r2SCAN meta-GGA run on LaAg2Si2 (#139) finished: maximum phonon energy = 53 meV
PBEsol+SOC run on Ag3SnTe4 (#121) finished: maximum phonon energy = 21 meV
r2SCAN meta-GGA run on Co2Al2Si (#164) finished: maximum phonon energy = 52 meV
PBEsol+SOC run on La2Ir2Cu (Immm) finished: maximum phonon energy = 28 meV
r2SCAN meta-GGA run on LaRhIn (#189) finished: maximum phonon energy = 22 meV
PBEsol+SOC run on ScPtIn (#189) finished: maximum phonon energy = 29 meV
r2SCAN meta-GGA run on Ti2P (#189) finished: maximum phonon energy = 64 meV
PBEsol+SOC run on AuSn (#62) finished: maximum phonon energy = 19 meV
r2SCAN meta-GGA run on Er2MgGe2 (P4/mbm) finished: maximum phonon energy = 32 meV
r2SCAN meta-GGA run on Ti4C3O (#166) finished: maximum phonon energy = 89 meV
r2SCAN meta-GGA run on Sr3In11 (#71) finished: maximum phonon energy = 20 meV
r2SCAN meta-GGA run on DyNiIn2 (Cmcm) finished: maximum phonon energy = 25 meV
r2SCAN meta-GGA run on Ca3Ni7Zn2 (R-3m) finished: maximum phonon energy = 33 meV
PBEsol+SOC run on AsTe (#225) finished: maximum phonon energy = 20 meV
PBEsol+SOC run on Sc3Mg3PdPt2 (#189) finished: maximum phonon energy = 41 meV
r2SCAN meta-GGA run on ZnIn5S8 (#216) finished: maximum phonon energy = 41 meV
r2SCAN meta-GGA run on Ti3AlC4 (#221) finished: maximum phonon energy = 90 meV
r2SCAN meta-GGA run on W2NiB2 (#71) finished: maximum phonon energy = 85 meV
r2SCAN meta-GGA run on Hf3C2N (P-3m1) finished: maximum phonon energy = 87 meV
r2SCAN meta-GGA run on Ba3Ga2Al3 (#194) finished: maximum phonon energy = 34 meV
PBEsol+SOC run on TaRh2Zn (#139) finished: maximum phonon energy = 30 meV
r2SCAN meta-GGA run on Nb5Si3 (I4/mcm) finished: maximum phonon energy = 59 meV
r2SCAN meta-GGA run on Sr3Mg6In5 (#71) finished: maximum phonon energy = 31 meV
PBEsol on HSE06 bands run on Al7BN8 (#8), electrons as charge carriers finished: maximum phonon energy = 119 meV